Simulation summary

Formula & Theory & net magnetic moment μ [μB/atom] \\
\hline
C40 VSi₂ & DFT-HSE06 & 0.14 \\